Calculated properties

GeSi3C4 (No. 121)
functional: HISS
band gap calculated with HISS: 2.86 eV
calculated smallest vertical gap relative to the band gap Eg, both from HISS: 0.04 eV

B2AsP (No. 115)
functional: HISS
band gap calculated with HISS: 2.15 eV
calculated smallest vertical gap relative to the band gap Eg, both from HISS: 0.20 eV

calcite-type GaBO3 (R-3c)
functional: HISS
band gap calculated with HISS: 7.46 eV
calculated smallest vertical gap relative to the band gap Eg, both from HISS: 0.00 eV

ZnAl3GeN5 (No. 4)
functional: HISS
band gap calculated with HISS: 5.46 eV
calculated smallest vertical gap relative to the band gap Eg, both from HISS: 0.01 eV

GaAl2As3 (No. 36)
functional: HISS
band gap calculated with HISS: 2.31 eV
calculated smallest vertical gap relative to the band gap Eg, both from HISS: 0.19 eV

As2TeS2 (No. 4)
functional: HISS
band gap calculated with HISS: 2.31 eV
calculated smallest vertical gap relative to the band gap Eg, both from HISS: 0.10 eV

bismuth niobate (BiNbO4) (No. 15)
functional: HISS
band gap calculated with HISS: 4.28 eV
calculated smallest vertical gap relative to the band gap Eg, both from HISS: 0.09 eV
lab value: BiNbO4 (phase not stated): band gap = 3.5 eV